DyFe5B2 [Immm], (121) surface by r2SCAN -> work function 4.09 eV
orthorhombic InSn2S4 [Cmmm, orthorhombic] by r²SCAN+rVV10, from the Fermi surface -> mean plasma energy ħω_p 3.87 eV
trigonal In2S [P-3m1, trigonal] by r2SCAN -> lowest principal value of ρe-ph at room temperature from the r2SCAN functional 43.82 μΩ-cm, r2SCAN electrical resistivity anisotropy ratio (max/min) 1.39, electrical resistivity due to phonon scattering at 77 K, calculated with Ziman's formula and the r2SCAN functional 10.90 μΩ-cm, r2SCAN phonon-limited TCR at room temperature 0.346 % per K, electron transport lifetime τtr at room temperature (Drude model, r2SCAN) 3.8 fs, ħω_p (r²SCAN) 4.87 eV
orthorhombic Mg2InAsN4 [Pmn21, orthorhombic] by G0W0 with spin-orbit coupling -> calculated band gap 3.29 eV
rhombohedral Ba8V7O22 [R-3m, rhombohedral] by PBEsol+U, on the structure from r²SCAN+U, of the electrons alone, at long wavelengths -> birefringence magnitude 0.340, refr. index 2.695
La3Bi2Se [P-3m1] by Meep, on r²SCAN+rVV10 -> extinction ratio of the wire grid at 193 nm 18.8 dB, transmittance of the wire-grid polariser at a wavelength of 193 nm 30 %
YPS [Pnma] by Boltzmann equation in the hybrid HSE06 -> proportion of lattice thermal conductivity due to interband phonon tunnelling at room temperature (Boltzmann transport, HSE06) 3.29 %, max-to-min anisotropy ratio of the phonon thermal conductivity at room temperature from HSE06 BTE calculations 2.42, lattice thermal conductivity along the least conductive direction at room temperature (BTE, HSE06) 3.88 W/mK, average phonon broadening relative to mode frequency at room temperature from the BTE with the HSE06 hybrid functional 0.90 %, orientation-averaged phonon thermal conductivity at room temperature calculated with the HSE06 hybrid functional 6.91 W/mK
Hf2CS MAX phase by r2SCAN -> bulk elastic modulus 184 GPa
orthorhombic YFe2Al10 [Cmcm, orthorhombic] by r2SCAN -> formation enthalpy -0.30 eV per atom
Th2Se3 [Pnma] by r²SCAN+rVV10 -> ωp,a 1.29 eV, plasma energy along the b direction 2.01 eV, plasma frequency along the c axis 1.44 eV, ωp (maximum over directions) 2.01 eV
tetragonal TmPt7Sb2 [I4/mmm, tetragonal] by r2SCAN -> volume per atom 18.3 Å^3/atom
monoclinic InSb3Se6 [P21/m, monoclinic] by r²SCAN+rVV10 -> theoretical density 5.67 g cm⁻³, energy relative to competing phases 32 meV atom⁻¹, cohesive energy 3.08 eV per atom
orthorhombic HfBi [Cmcm, orthorhombic] by a learned potential, harmonic, on a structure that the potential relaxed and DFT didn't -> minimum optical mode frequency at Γ from a machine-learning force field (MLFF, imaginary modes negative) 36 1/cm, MLIP highest zone-center phonon frequency without the non-analytical correction 163 1/cm, lowest vibrational wavenumber among modes that double the unit cell (machine-learned force field, negative when imaginary) 20 1/cm, imaginary soft-mode frequency from an ML potential (most negative value, 0 if none) 0 1/cm, maximum phonon frequency (machine-learning potential) 164 1/cm, average phonon frequency from a machine-learning interatomic potential 104 1/cm
tetragonal KGa3 [I-4m2, tetragonal], (112) surface plane by r2SCAN -> E_surf 0.59 J/m^2
AgAuSe2 [P21/c] by r2SCAN -> volume per atom 22.9 Å^3/atom
cubic Ti4CN3 [Pm-3m, cubic] by r²SCAN with the coupling to phonons -> r2SCAN Sommerfeld coefficient 10.71 mJ/(mol K²)